DFT results

Formula	Space group	Case	Theory	Result
Nb4Ru2CoCu	Amm2, No. 38	-	r²SCAN	formation energy -0.08 eV/atom
Si2CN4	Aea2, No. 41	under uniaxial strain of +0.5% in the [010] direction	GGA-PBEsol	V/N 13.4 Å3/atom
SrNi2Sn2	I4/mmm, No. 139	-	SevenNet-0 (machine-learned potential)	formation energy -0.42 eV/atom
CuZnO2	P3m1	-	SOGGA	V/N 11.5 Å3/atom